| compound | space group | functional | result |
|---|---|---|---|
| tetragonal IrPt | I4$_{1}$/amd, No. 141 | r2SCAN meta-GGA | elastic constant C13 244.2 GPa; elastic constant C33 489.4 GPa; elastic constant C44 162.3 GPa; Poisson's ratio (Hill average) 0.307; longitudinal speed of sound in a polycrystal 4.879 km/s; transverse speed of sound in a polycrystal 2.575 km/s |
| FeNi2Ga | P4/mmm | HSE06 hybrid DFT | density of states within about 0.2 eV of the Fermi level 0.235 states/eV per atom; spin polarisation near the Fermi level 8.24 %; largest spin moment on one atom 3.200 μB |